Computed values

We ran rev-vdW-DF2 on bond scission in CH3OH* to give CH3* and OH* on Ru(0001) with a pre-existing C2H5 adlayer of density 5.9 nm⁻² (1.02 nm² cell) (remark: not checked against measurements) and found that its reaction energy E_rxn, non-interacting separate adsorbates is -0.11 eV.
We ran rev-vdW-DF2//r2SCAN+rVV10 on the reaction GaMe3 → GaMe2* + Me* (dissociative adsorption) on bare Pt(111) (1.07 nm² cell) (remark: not checked against measurements; its electronic state is in doubt) and found that its reaction energy relative to the separated reactants is -2.30 eV.
When the reaction Ru(C2H5)Cl3* → Ru(C2H4)Cl3* + H* on Al/Ru-terminated RuAl(110) is calculated with rev-vdW-DF2 (remark: this method puts whole depositions too far uphill), the reaction energy E_rxn, non-interacting separate adsorbates is -0.26 eV.
When the β-Mo2N(001) surface reaction N2H4(ad) + I(ad) → NH2NH(ad) + HI(ad) (Mo/N termination) is calculated with optB88-vdW//rev-vdW-DF2 (remark: not checked against measurements), the reaction energy E_rxn, non-interacting separate adsorbates is 1.67 eV.